Ba2B3S6Cl (R32) by DFT-HSE06 -> ion-clamped dielectric constant 3.33, frequency of the softest optical mode at the Brillouin-zone center 34 1/cm, wavenumber of the highest vibrational mode at the Brillouin zone center with TO–LO splitting 971 1/cm
Zn2In(BO3)I2 (R3) by DFT-r2SCAN -> density ρ 4.06 g/cm³, energy relative to competing phases 8 meV atom⁻¹, cohesive energy Ec 4.02 eV atom⁻¹
PbBiTe (P-3m1) by r²SCAN+rVV10 -> average volume per atom 36.3 Å³ per atom
ZrNiIn (P-62m) by r²SCAN+rVV10 -> density ρ 8.39 g/cm³, energy relative to competing phases 10 meV atom⁻¹, cohesive energy Ec 5.01 eV atom⁻¹, D(EF) 0.32 per eV per atom
Rb2LiFeF6 (rubidium lithium iron fluoride) (Fm-3m) by r²SCAN+U -> computed bandgap energy 3.82 eV
Sr2ScPd7P3 (I-4m2) by r²SCAN, from the optical spectrum -> intraband plasma energy ħω_p 3.06 eV
monoclinic Sr2ScSbO6 by DFT-HSE06 -> computed direct gap Eg^dir 5.71 eV
Hf-Rh-Cd compound HfRh2Cd (Fm-3m) by DFT-PBEsol -> computed bandgap energy 0.00 eV
KF3 (potassium fluoride) (I4/mcm), temperature: 300 by PET-OMAD, anharmonic (SCPH) (on a structure that the potential relaxed and DFT didn't) -> MLIP-based SCPH lowest static phonon frequency of the superlattice at 300 K 21 1/cm, static-limit frequency of the lowest-lying mode that doubles the unit cell, from SCPH at 300 K with a machine-learned force field 28 1/cm, σ^A(300 K) from SCPH using an ML potential 0.37, F_vib(300 K, SCPH, MLIP) -16.8 meV atom⁻¹, lowest temperature of dynamical stability from SCPH with an MLIP 0.0 K
La3Ge2Cl3 (C2/m) by r²SCAN+rVV10 -> maximum Drude plasma frequency 2.54 eV, maximum-to-median ratio of the three principal plasma frequencies 1.1
Na-Mg-In compound Na2MgIn4 (I4/mmm) by DFT-r2SCAN -> energy relative to competing phases 34 meV atom⁻¹
LaInSb2 (I41/amd) by DFT-r2SCAN -> average volume per atom 31.7 Å³ per atom
Cs2SiP2 (Ibam) by DD-r²SCANH with spin-orbit coupling -> computed bandgap energy 2.58 eV
KTiF5 (P4/m) by DFT-HSE06 -> computed direct gap Eg^dir 6.19 eV
RaSeCl6 (R-3m) by DFT (LDA) -> 1/α at 30.4 nm (TDDFT) 191.8 nm, 1/α at 58.4 nm (TDDFT) 8.8 nm, R(30.4 nm) from TDDFT 0.38 %, R(58.4 nm) from TDDFT 14.5 %, attenuation length at λ = 30.4 nm normalized to its value at λ = 58.4 nm 21.9
Ba2ZnSb2 (barium zinc antimonide) (Ibam) by DFT-HSE06 -> computed direct gap Eg^dir 0.99 eV